Ga4PAsBi2 (space group Cm) by r²SCAN => average nearest-neighbor distance around Bi (CN = 4) 2.676 angstrom
Pd2BiAsBr2 (space group P2_1, No. 4) by GGA-PBE => average nearest-neighbor distance around Bi (CN = 4) 2.787 angstrom